Simulation summary

According to HSE06 + spin-orbit coupling, Y2CuInS4 [Cmcm, #63] has an intrinsic Seebeck coefficient at 600 K with DOS scattering of 331 uV/K.
At the HSE06 + spin-orbit coupling level, VFeRuAl [F-43m, #216] shows an intrinsic Seebeck coefficient at 300 K with DOS scattering of -430 uV/K, an intrinsic Seebeck coefficient at 600 K with DOS scattering of -347 uV/K and an intrinsic Seebeck coefficient at 900 K with DOS scattering of -273 uV/K.